First-principles data

r2SCAN+rVV10 run on isolated Cu adatom on a pseudomorphic Pd monolayer on Mo(110) (remark: the added element's arrangement is assumed) finished: d_min(adatom–Pd) at the saddle point of the lowest-energy hopping path = 2.43 Å, adatom z coordinate at the saddle point of the easiest hop, with the clean surface's topmost atom at z = 0 = 1.96 Å, Bader charge in the transition state (TS) of the easiest hop = 0.07 e, Hirshfeld spin moment (absolute value) of the diffusing adatom at the top of the lowest hopping barrier = 0.00 μ_B